Calculations on the reaction [C8H17O3P]H* + HfCl4 → [C8H17O3P]HfCl3* + HCl at a full inhibitor layer of octylphosphonic acid (bound by OctPO3H2 → PC8H18O3* + ½ H2; 5.4 per nm²), less one molecule per cell, on clean copper (111) surface (1.48 nm² supercell, gas pressure 10 Pa) with transition-state theory on rev-vdW-DF2//r2SCAN+rVV10 (remark: not checked against measurements; from a constrained structure, not a true saddle; the reference layer relaxed to a lower form; the separated products may be too high; the top may be a constrained point on the way into the layer; with estimated vibrations) yield a log10 of the site-normalised net rate (s⁻¹) at 150 °C, parallel reactions not considered of -13.1, a log10 of the site-normalised net rate (s⁻¹) at 250 °C, parallel reactions not considered of -10.4 and a log10 of the site-normalised net rate (s⁻¹) at 350 °C, parallel reactions not considered of -8.7.
Calculations on the reaction Mo(CO)6 → Mo(CO)5* + CO on Si(100)(2×1) saturated with one NH<sub>2</sub>/H pair per dimer (all NH<sub>2</sub> on one side of the row) (1.18 nm² supercell, gas pressure 10 Pa) with transition-state theory on ωB97M-V//r2SCAN+rVV10 (remark: r2SCAN+rVV10 missed its lab check on sticking probabilities) yield a log10 of the site-normalised net rate (s⁻¹) at 150 °C, parallel reactions not considered of -11.5, a log10 of the site-normalised net rate (s⁻¹) at 250 °C, parallel reactions not considered of -9.4, a log10 of the site-normalised net rate (s⁻¹) at 350 °C, parallel reactions not considered of -7.9 and a log10 of the site-normalised net rate (s⁻¹) at 450 °C, parallel reactions not considered of -6.8.
Calculations on the reaction Ru(acac)2(CO)2 → Ru(acac)(CO)2* + acac* (Ru(acac)2(CO)2 = bis(acetylacetonato)dicarbonylruthenium) on clean molybdenum (110) surface (1.54 nm² supercell, gas pressure 10 Pa) with transition-state theory on rev-vdW-DF2//r2SCAN+rVV10 (remark: this method missed its lab check on sticking probabilities; a higher saddle may lie on the way; a lower path may exist; a structure isn't fully relaxed; an unconfirmed saddle; the adsorbed molecule has a nearly broken bond; the saddle may be that of another motion; with estimated vibrations) yield a log10 of the site-normalised net rate (s⁻¹) at 150 °C, parallel reactions not considered of 4.1, a log10 of the site-normalised net rate (s⁻¹) at 250 °C, parallel reactions not considered of 4.1, a log10 of the site-normalised net rate (s⁻¹) at 350 °C, parallel reactions not considered of 4.0 and a log10 of the site-normalised net rate (s⁻¹) at 450 °C, parallel reactions not considered of 3.9.
Calculations on the reaction O-[C3H9Si]* + AlH3(NMe3) → O-AlH2(NMe3)* + [C3H9Si]H (AlH3(NMe3) = trihydrido(trimethylamine)aluminium) at a full inhibitor layer of (dimethylamino)trimethylsilane (bound by SiMe3(NMe2) + H* → SiC3H9* + C2H7N; 2.8 per nm²) on amorphous SiO<sub>2</sub> with 4.1×10¹⁴ OH/cm² (1.45 nm² supercell, gas pressure 10 Pa) with transition-state theory on HSE06-D3(BJ)//r2SCAN+rVV10 (remark: not checked against measurements; one patch of a glass that a learned potential made; the slab has a lower form; with estimated vibrations) yield a log10 of the site-normalised net rate (s⁻¹) at 150 °C, parallel reactions not considered of -8.6, a log10 of the site-normalised net rate (s⁻¹) at 250 °C, parallel reactions not considered of -7.1 and a log10 of the site-normalised net rate (s⁻¹) at 350 °C, parallel reactions not considered of -6.1.
Calculations on the reaction [C5H4N]* + MoO2Cl2 → Cl* + [C5H4N]MoO2Cl* at a full inhibitor layer of pyridine (bound by pyridine → C5H4N* + ½ H2; 4.2 per nm²) on clean platinum (111) surface (1.67 nm² supercell, gas pressure 10 Pa) with transition-state theory on optB88-vdW//r2SCAN+rVV10 (remark: not checked against measurements; an unconfirmed saddle; the adsorbed precursor is ionized, so this holds only at about one per cell; the product can fall back, so it assumes a further step that takes 1 s; with estimated vibrations) yield a log10 of the site-normalised net rate (s⁻¹) at 250 °C, parallel reactions not considered of -18.0, a log10 of the site-normalised net rate (s⁻¹) at 400 °C, parallel reactions not considered of -16.9 and a log10 of the site-normalised net rate (s⁻¹) at 550 °C, parallel reactions not considered of -16.2.
With transition-state theory on HSE06-D3(BJ)//r2SCAN+rVV10, we obtain for the reaction [C2H5O]* + HfCl4 → Cl* + [C2H5O]HfCl3 at a full inhibitor layer of ethanol (bound by EtOH + OH* → C2H5O* + H2O; 3.4 per nm²) on amorphous MoO<sub>3</sub> with 4.1 OH/nm² (model of the native oxide on Mo) (1.46 nm² supercell, gas pressure 10 Pa) (remark: not checked against measurements; from a constrained structure, not a true saddle; one patch of a glass that a learned potential made; with estimated vibrations) a log10 of the site-normalised net rate (s⁻¹) at 150 °C, parallel reactions not considered of -0.3, a log10 of the site-normalised net rate (s⁻¹) at 250 °C, parallel reactions not considered of 2.8 and a log10 of the site-normalised net rate (s⁻¹) at 350 °C, parallel reactions not considered of 3.8.
Calculations on the reaction Si(OH)(OtBu)3 → C12H27O4Si* + H* (by O-H scission; Si(OH)(OtBu)3 = tris(tert-butoxy)(hydroxy)silane) at a full inhibitor layer of butanethiol (bound by BuSH → C4H9S* + ½ H2; 5.7 per nm²), less one molecule per cell, on clean ruthenium (0001) surface (1.57 nm² supercell, gas pressure 10 Pa) with transition-state theory on r2SCAN+rVV10 (remark: not checked against measurements; a structure isn't fully relaxed; a surface atom is drawn up, over an unknown barrier; from a constrained structure, not a true saddle; the final products' energy is unknown; the inhibitors move aside, over an unknown barrier; with estimated vibrations) yield a log10 of the site-normalised net rate (s⁻¹) at 150 °C, parallel reactions not considered of -65.7, a log10 of the site-normalised net rate (s⁻¹) at 250 °C, parallel reactions not considered of -53.6 and a log10 of the site-normalised net rate (s⁻¹) at 350 °C, parallel reactions not considered of -45.4.
With transition-state theory on rev-vdW-DF2//r2SCAN+rVV10, we obtain for the reaction O-H* + MoCl5 → O-MoCl4* + HCl at a full inhibitor layer of bis(dimethylamino)dimethylsilane (bound by SiMe2(NMe2)2 + H* → SiC4H12N* + C2H7N; 2.0 per nm²) on β-Si3N4(0001) with 6.0 OH and 6.0 NH per nm² (1.50 nm² cell, gas at 10 Pa) (remark: not checked against measurements; the slab has a lower form; with estimated vibrations) a log10 of the site-normalised net rate (s⁻¹) at 250 °C, parallel reactions not considered of -18.7, a log10 of the site-normalised net rate (s⁻¹) at 400 °C, parallel reactions not considered of -14.7 and a log10 of the site-normalised net rate (s⁻¹) at 550 °C, parallel reactions not considered of -12.1.
Calculations on the reaction Ru(acac)2(CO)2 → Ru(acac)(CO)2* + acac* (Ru(acac)2(CO)2 = bis(acetylacetonato)dicarbonylruthenium) on amorphous TiO<sub>2</sub> with 4.1×10¹⁴ OH/cm² (1.46 nm² supercell, gas pressure 10 Pa) with transition-state theory on rev-vdW-DF2//r2SCAN+rVV10 (remark: this method missed its lab check on sticking probabilities; a lower, reacted state exists; one patch of a glass that a learned potential made; the product can fall back, so it assumes a further step that takes 1 s; the saddle may be that of another motion) yield a log10 of the site-normalised net rate (s⁻¹) at 150 °C, parallel reactions not considered of -10.4, a log10 of the site-normalised net rate (s⁻¹) at 250 °C, parallel reactions not considered of -11.7, a log10 of the site-normalised net rate (s⁻¹) at 350 °C, parallel reactions not considered of -12.6 and a log10 of the site-normalised net rate (s⁻¹) at 450 °C, parallel reactions not considered of -13.3.
With transition-state theory on r2SCAN+rVV10, we obtain for the reaction WF6 → WF5* + F* at a full inhibitor layer of acetylacetone (enol) (bound by Hacac → C5H7O2* + ½ H2; 2.7 per nm²), less one molecule per cell, on clean tungsten (110) surface (1.48 nm² supercell, gas pressure 10 Pa) (remark: not checked against measurements; an unconfirmed saddle; with estimated vibrations) a log10 of the site-normalised net rate (s⁻¹) at 250 °C, parallel reactions not considered of 4.1, a log10 of the site-normalised net rate (s⁻¹) at 400 °C, parallel reactions not considered of 4.1 and a log10 of the site-normalised net rate (s⁻¹) at 550 °C, parallel reactions not considered of 4.0.
Calculations on the reaction O-H* + Si(nPr)(OMe)3 → O-Si(nPr)(OMe)2* + MeOH (Si(nPr)(OMe)3 = trimethoxy(propyl)silane) on a-WO<sub>3</sub> surface (4.1 OH nm⁻²) representing the native oxide of tungsten (1.46 nm² supercell, gas pressure 10 Pa) with transition-state theory on rev-vdW-DF2//r2SCAN+rVV10 (remark: this method missed its lab check on sticking probabilities; a higher saddle may lie on the way; an approximate top, which may be no true saddle; one patch of a glass that a learned potential made; with estimated vibrations) yield a log10 of the site-normalised net rate (s⁻¹) at 150 °C, parallel reactions not considered of -1.2, a log10 of the site-normalised net rate (s⁻¹) at 250 °C, parallel reactions not considered of -1.9, a log10 of the site-normalised net rate (s⁻¹) at 350 °C, parallel reactions not considered of -2.3 and a log10 of the site-normalised net rate (s⁻¹) at 450 °C, parallel reactions not considered of -2.6.
Calculations on the reaction HfCpCl3 → HfCl3* + C5H5* (HfCpCl3 = trichloro(cyclopentadienyl)hafnium) on bare Co(0001) (0.84 nm² cell, gas at 10 Pa) with transition-state theory on r2SCAN+rVV10 (remark: this method missed its lab check on sticking probabilities; crowded by its periodic images; from a constrained structure, not a true saddle; the product can fall back, so it assumes a further step that takes 1 s; with estimated vibrations) yield a log10 of the site-normalised net rate (s⁻¹) at 150 °C, parallel reactions not considered of 0.3, a log10 of the site-normalised net rate (s⁻¹) at 250 °C, parallel reactions not considered of 1.6, a log10 of the site-normalised net rate (s⁻¹) at 350 °C, parallel reactions not considered of 1.4 and a log10 of the site-normalised net rate (s⁻¹) at 450 °C, parallel reactions not considered of 1.0.
Calculations on the reaction [C4H9S]* + Ru(EtCp)2 → EtCp* + [C4H9S]Ru(EtCp) (Ru(EtCp)2 = bis(ethylcyclopentadienyl)ruthenium) at a full inhibitor layer of butanethiol (bound by BuSH + OH* → C4H9S* + H2O; 5.8 per nm²) on hydroxyl-covered hexagonal La<sub>2</sub>O<sub>3</sub>(0001) (OH coverage 10.0 nm⁻²) (1.20 nm² supercell, gas pressure 10 Pa) with transition-state theory on optB88-vdW//r2SCAN+rVV10 (remark: not checked against measurements; crowded by its periodic images; from a constrained structure, not a true saddle; the final products' energy is unknown; the slab has a lower form; the surface has many forms, and lower ones may exist; with estimated vibrations) yield a log10 of the site-normalised net rate (s⁻¹) at 150 °C, parallel reactions not considered of -120.4, a log10 of the site-normalised net rate (s⁻¹) at 250 °C, parallel reactions not considered of -97.7 and a log10 of the site-normalised net rate (s⁻¹) at 350 °C, parallel reactions not considered of -82.2.
With transition-state theory on r2SCAN+rVV10, we obtain for the reaction O-H* + HfCl4 → O-HfCl3* + HCl at a full inhibitor layer of CF3C2H4SH (bound by CF3C2H4SH + OH* → C3H4SF3* + H2O; 3.3 per nm²), less one molecule per cell, on amorphous HfO<sub>2</sub> with 6.7×10¹⁴ OH/cm² (1.19 nm² supercell, gas pressure 10 Pa) (remark: not checked against measurements; one patch of a glass that a learned potential made; with estimated vibrations) a log10 of the site-normalised net rate (s⁻¹) at 150 °C, parallel reactions not considered of 2.5, a log10 of the site-normalised net rate (s⁻¹) at 250 °C, parallel reactions not considered of 4.0 and a log10 of the site-normalised net rate (s⁻¹) at 350 °C, parallel reactions not considered of 4.1.
Calculations on the reaction MoO2Cl2 → MoOCl2* + O* at a full inhibitor layer of pyridine (bound by pyridine → C5H4N* + ½ H2; 5.2 per nm²) on clean c-TaN(100), distorted (1.54 nm² supercell, gas pressure 10 Pa) with transition-state theory on optB88-vdW//r2SCAN+rVV10 (remark: not checked against measurements; the adsorbed precursor is ionized, so this holds only at about one per cell; the ideal slab's distortion is peculiar to this cell; the product can fall back, so it assumes a further step that takes 1 s; the reference layer relaxed to a lower form; with estimated vibrations) yield a log10 of the site-normalised net rate (s⁻¹) at 250 °C, parallel reactions not considered of -9.1, a log10 of the site-normalised net rate (s⁻¹) at 400 °C, parallel reactions not considered of -9.2 and a log10 of the site-normalised net rate (s⁻¹) at 550 °C, parallel reactions not considered of -10.2.
Calculations on the reaction Ru(acac)2(CO)2 → RuC12H14O6* (in which its C bonds to the surface's O; Ru(acac)2(CO)2 = bis(acetylacetonato)dicarbonylruthenium) on hydroxylated m-ZrO<sub>2</sub>(-111) with 4.5 bridging OH/nm² (1.33 nm² supercell, gas pressure 10 Pa) with transition-state theory on HSE06-D3(BJ)//r2SCAN+rVV10 (remark: r2SCAN+rVV10 missed its lab check on sticking probabilities; crowded by its periodic images; includes a rearrangement of the surface; the adsorbed molecule has a nearly broken bond; the saddle may be that of another motion; with estimated vibrations) yield a log10 of the site-normalised net rate (s⁻¹) at 150 °C, parallel reactions not considered of -17.7, a log10 of the site-normalised net rate (s⁻¹) at 250 °C, parallel reactions not considered of -11.7, a log10 of the site-normalised net rate (s⁻¹) at 350 °C, parallel reactions not considered of -7.6 and a log10 of the site-normalised net rate (s⁻¹) at 450 °C, parallel reactions not considered of -6.4.
Calculations on the reaction C4H7O2* + H2 → nPrCOOH + H* at a full inhibitor layer of butanoic acid (bound by nPrCOOH + OH* → C4H7O2* + H2O; 4.5 per nm²) on amorphous Al<sub>2</sub>O<sub>3</sub> with 7.2×10¹⁴ OH/cm² (1.11 nm² supercell, gas pressure 10 Pa) with transition-state theory on optB88-vdW//r2SCAN+rVV10 (remark: r2SCAN+rVV10 missed its lab check on layers' densities and losses; a higher saddle may lie on the way; one patch of a glass that a learned potential made; the loss may only thin the layer; the reference surface relaxed to a lower form; the slab has a lower form) yield a log10 of the site-normalised net rate (s⁻¹) at 150 °C, parallel reactions not considered of -21.3, a log10 of the site-normalised net rate (s⁻¹) at 250 °C, parallel reactions not considered of -16.6, a log10 of the site-normalised net rate (s⁻¹) at 350 °C, parallel reactions not considered of -13.4 and a log10 of the site-normalised net rate (s⁻¹) at 450 °C, parallel reactions not considered of -11.2.
With transition-state theory on rev-vdW-DF2//r2SCAN+rVV10, we obtain for the reaction RuCpEt(CO)2 → Ru(C5H5)(CO)2* + Et* (RuCpEt(CO)2 = dicarbonyl(cyclopentadienyl)(ethyl)ruthenium) at a full inhibitor layer of acetylacetone (enol) (bound by Hacac → C5H7O2* + ½ H2; 3.4 per nm²) on TiN(100) (clean surface) (1.78 nm² supercell, gas pressure 10 Pa) (remark: not checked against measurements; from a constrained structure, not a true saddle; its electronic state is in doubt; the final products' energy is unknown; with estimated vibrations) a log10 of the site-normalised net rate (s⁻¹) at 150 °C, parallel reactions not considered of -56.7, a log10 of the site-normalised net rate (s⁻¹) at 250 °C, parallel reactions not considered of -45.9 and a log10 of the site-normalised net rate (s⁻¹) at 350 °C, parallel reactions not considered of -38.6.
With transition-state theory on rev-vdW-DF2//r2SCAN+rVV10, we obtain for the reaction hexyne → C6H10* (in which the surface's O-H bond parts; hexyne = 3-hexyne) on disordered RuO<sub>2</sub> layer on Ru(0001), with 3.8 OH per nm² (a model of ruthenium's native oxide) (1.57 nm² supercell, gas pressure 10 Pa) (remark: this method missed its lab check on sticking probabilities; its electronic state is in doubt; one patch of a glass that a learned potential made; the saddle covers only part of the step) a log10 of the site-normalised net rate (s⁻¹) at 150 °C, parallel reactions not considered of 0.9, a log10 of the site-normalised net rate (s⁻¹) at 250 °C, parallel reactions not considered of 0.6, a log10 of the site-normalised net rate (s⁻¹) at 350 °C, parallel reactions not considered of 0.3 and a log10 of the site-normalised net rate (s⁻¹) at 450 °C, parallel reactions not considered of 0.2.
Calculations on the reaction Ru(Et-chd)* + H2 → Ru(H2)* + Et-chd (with the co-reactant's H-H bond parted) on amorphous Ta2O5 with 4.7 OH per nm², carrying the product of Ru(PhEt)(Et-chd) → RuC8H12* + C8H10* (and then C8H10 leaves to the gas) (1.27 nm² cell, gas at 10 Pa) with transition-state theory on rev-vdW-DF2//r2SCAN+rVV10 (remark: not checked against measurements; a barrierless path may exist; a higher saddle may lie on the way; a lower path may exist; includes a rearrangement of the surface; one patch of a glass that a learned potential made; the precursor's own reaction is doubtful; the slab has a lower form) yield a log10 of the site-normalised net rate (s⁻¹) at 150 °C, parallel reactions not considered of -13.1, a log10 of the site-normalised net rate (s⁻¹) at 250 °C, parallel reactions not considered of -10.1, a log10 of the site-normalised net rate (s⁻¹) at 350 °C, parallel reactions not considered of -8.0 and a log10 of the site-normalised net rate (s⁻¹) at 450 °C, parallel reactions not considered of -6.5.
With transition-state theory on optB88-vdW//r2SCAN+rVV10, we obtain for the reaction [C6H6N]* + HfCl4 → Cl* + [C6H6N]HfCl3 at a full inhibitor layer of aniline (bound by aniline → C6H6N* + ½ H2; 4.3 per nm²), less one molecule per cell, on NiAl(110) (clean surface) (0.92 nm² supercell, gas pressure 10 Pa) (remark: not checked against measurements; from a constrained structure, not a true saddle; with estimated vibrations) a log10 of the site-normalised net rate (s⁻¹) at 350 °C, parallel reactions not considered of 1.9.
With transition-state theory on r2SCAN+rVV10, we obtain for the reaction RuEt(CO)2* + H2 → RuH(CO)2* + C2H6 on Cu2O(100) with 5.6 bridging OH per nm² (a model of copper's native oxide), carrying the product of O-H* + RuCpEt(CO)2 → O-RuEt(CO)2* + CpH (1.43 nm² supercell, gas pressure 10 Pa) (remark: not checked against measurements; a higher saddle may lie on the way; its electronic state is in doubt; the path was followed in a higher electronic state; the precursor's own reaction is doubtful) a log10 of the site-normalised net rate (s⁻¹) at 150 °C, parallel reactions not considered of -9.9, a log10 of the site-normalised net rate (s⁻¹) at 250 °C, parallel reactions not considered of -7.5, a log10 of the site-normalised net rate (s⁻¹) at 350 °C, parallel reactions not considered of -5.9 and a log10 of the site-normalised net rate (s⁻¹) at 450 °C, parallel reactions not considered of -4.7.